Computed values

Task: estimate the HSE06+D3(BJ) result for triclinic C₁₂H₁₆NiO₂Se₈ (space group #2) (fixed C₁₂H₁₆NiO₂S₈ cell) (remark: doubtful).
Answer: direction-averaged hole mass m_h (harmonic mean) 1.414 m_e

Q: What does r2SCAN+D4 give for triclinic C₄H₄GaI₃N₂ (space group #2) ((010) biaxial strain, ε = -1.2%) (remark: doubtful)?
A: The direction-averaged hole mass m_h (harmonic mean) is 1.992 m_e.

Task: estimate the BLYP result for GeHfO3 (space group Pm-3m) (at 6 GPa) (remark: doubtful).
Answer: direction-averaged hole mass m_h (harmonic mean) 1.642 m_e

Q: What does DFT-PBEsol give for NaNbO3 (space group Pm-3m) (at 4 GPa) (remark: doubtful)?
A: The direction-averaged hole mass m_h (harmonic mean) is 1.568 m_e.

Q: What does DFT-PBEsol give for orthorhombic HfZr₂SiO₈ (space group #71)?
A: The direction-averaged hole mass m_h (harmonic mean) is 1.728 m_e.

Q: What does GFN1-xTB (tight binding) give for rhombohedral B₂PAs (space group #160) ((101̄0) biaxial strain, ε = +2.4%)?
A: The direction-averaged hole mass m_h (harmonic mean) is 0.223 m_e, the elastic strain energy is 16.48 meV atom⁻¹ and the mean in-plane normal stress in the tension-positive convention is 8.419 GPa.

Q: What does AK13 give for cubic KBaP (space group #216) (remark: doubtful)?
A: The direction-averaged hole mass m_h (harmonic mean) is 1.924 m_e.

Task: estimate the TASK result for cubic Rb₂AgRhF₆ (space group #225) (remark: doubtful).
Answer: direction-averaged hole mass m_h (harmonic mean) 7.353 m_e

Task: estimate the DFT-HSE06 result for tetragonal Cd₄S₂SeTe (space group #115) (remark: doubtful).
Answer: direction-averaged hole mass m_h (harmonic mean) 0.329 m_e

Task: estimate the HLE17 result for C6H7IO3 (space group P1) (remark: doubtful).
Answer: direction-averaged hole mass m_h (harmonic mean) 9.135 m_e

Task: estimate the DFT (LDA) result for C7H5AtO2 (space group P21).
Answer: direction-averaged hole mass m_h (harmonic mean) 1.730 m_e

Task: estimate the DFT-PBEsol result for monoclinic K₂Ag₃Br₅ (space group #12) (remark: doubtful).
Answer: direction-averaged hole mass m_h (harmonic mean) 1.513 m_e

Q: What does r2SCAN+D3(BJ) give for monoclinic MgGeO₃ (space group #11) (at p = 3 GPa) (remark: doubtful)?
A: The direction-averaged hole mass m_h (harmonic mean) is 4.165 m_e.

Q: What does DFT-PBEsol give for monoclinic HgZn₃SSe₃ (space group #8) ((001) biaxial strain, ε = +2.4%)?
A: The direction-averaged hole mass m_h (harmonic mean) is 0.159 m_e, the elastic strain energy is 6.677 meV atom⁻¹ and the mean in-plane normal stress in the tension-positive convention is 1.968 GPa.

Q: What does r2SCAN+rVV10 give for monoclinic Sn₄H₈N₂S₂ (space group #15) (+2% equibiaxial strain in (001), other strain components zero)?
A: The direction-averaged hole mass m_h (harmonic mean) is 2.648 m_e, the elastic strain energy is 0.998 meV atom⁻¹ and the mean in-plane normal stress in the tension-positive convention is 0.469 GPa.

Q: What does SCAN give for monoclinic SnHfO₄ (space group #9) (remark: doubtful)?
A: The direction-averaged hole mass m_h (harmonic mean) is 4.357 m_e.

Task: estimate the DFT (LDA) result for BSe (space group R-3m) (at 3 GPa).
Answer: direction-averaged hole mass m_h (harmonic mean) 0.486 m_e

Q: What does rev-vdW-DF2 give for orthorhombic CuC₂N₃ (space group #63) (remark: doubtful)?
A: The direction-averaged hole mass m_h (harmonic mean) is 1.090 m_e.

Task: estimate the DFT-r2SCAN result for SrCu2O2 (space group I41/amd) (+3% biaxial strain in the (100) plane, other dimensions held).
Answer: direction-averaged hole mass m_h (harmonic mean) 0.880 m_e, elastic strain energy 16.47 meV atom⁻¹ and mean in-plane normal stress in the tension-positive convention 5.759 GPa

Task: estimate the DFT-PBEsol result for tetragonal Ba₂SrHf₃O₉ (space group #123) (remark: doubtful).
Answer: direction-averaged hole mass m_h (harmonic mean) 1.262 m_e

Q: What does DFT (LDA) give for tetragonal Cd₅SeTe₄ (space group #82)?
A: The direction-averaged hole mass m_h (harmonic mean) is 0.104 m_e.

Q: What does DFT-PBEsol give for MgHgZn2TeSe3 (space group Cm) (+1.5% biaxial strain in the (001) plane)?
A: The direction-averaged hole mass m_h (harmonic mean) is 0.203 m_e, the elastic strain energy is 1.835 meV atom⁻¹ and the mean in-plane normal stress in the tension-positive convention is 0.777 GPa.

Q: What does DFT-r2SCAN give for rhombohedral Ge₅Si₂ (space group #160) (at p = 6 GPa)?
A: The direction-averaged hole mass m_h (harmonic mean) is 0.133 m_e.

Q: What does SCAN give for orthorhombic KCNS (uniaxial [100] strain of +2%) (remark: doubtful)?
A: The direction-averaged hole mass m_h (harmonic mean) is 1.512 m_e.

Q: What does rev-vdW-DF2 give for Mg2MnCl6 (space group C2/m) (spins ferromagnetic) (remark: doubtful)?
A: The direction-averaged hole mass m_h (harmonic mean) is 1.596 m_e.

Q: What does DFT (LDA) give for monoclinic C₁₄H₄S₁₂ (space group #4)?
A: The direction-averaged hole mass m_h (harmonic mean) is 1.236 m_e.

Task: estimate the DFT-r2SCAN result for monoclinic Sc₂O₃ (space group #12) (applied [001]–[010] shear of +2.4%).
Answer: direction-averaged hole mass m_h (harmonic mean) 2.480 m_e, elastic strain energy 1.527 meV atom⁻¹ and shear stress 1.670 GPa

Q: What does LDA+U give for monoclinic Cu₂GaAlTe₂Se₂ (space group #5)?
A: The direction-averaged hole mass m_h (harmonic mean) is 0.196 m_e.

Task: estimate the DFT-PBEsol result for monoclinic BaSrGeAs₂ (space group #4).
Answer: direction-averaged hole mass m_h (harmonic mean) 0.666 m_e

Task: estimate the AM05 result for rhombohedral MgScInSiO₆ (space group #146) (fixed MgAlInSiO₆ cell) (remark: doubtful).
Answer: direction-averaged hole mass m_h (harmonic mean) 2.951 m_e

Task: estimate the r2SCAN+SOC result for Ca2TeF2 (space group P-3m1) (-1% biaxial strain in the (11-20) plane) (remark: doubtful).
Answer: direction-averaged hole mass m_h (harmonic mean) 0.590 m_e

Q: What does rev-vdW-DF2 give for triclinic PN₂Cl₅ (space group #1) (remark: doubtful)?
A: The direction-averaged hole mass m_h (harmonic mean) is 5.493 m_e.